formula & symmetry & system & method & number of unpaired spins in charge state +4 & number of unpaired spins in charge state +3 & number of unpaired spins in charge state +2 & number of unpaired spins in charge state +1 & number of unpaired spins in charge state 0 & number of unpaired spins in charge state -1 \\
\hline
Lu$_{4}$Zr$_{3}$O$_{12}$ & P1 & zirconium self-interstitial ($\mathrm{Zr_{i}}$) & r2SCAN with HSE06 band edges & 0.00 & 1 & 2 & 1 & 0.00 & 1 \\